First-principles data

DyPdIn5(112) surface (P4/mmm, #123); r²SCAN; ΔE_ads of undissociated H2S at the r²SCAN level: -0.67 eV
BaPd2Zn3(110) surface (Cmcm, #63); r²SCAN; ΔE_ads of undissociated H2S at the r²SCAN level: -0.75 eV
ScPd5Ge (P4/mmm), (001) surface; r²SCAN; ΔE_ads of undissociated H2S at the r²SCAN level: -0.34 eV
BaPdSi(110) surface (P213, #198); r²SCAN; ΔE_ads of undissociated H2S at the r²SCAN level: -0.70 eV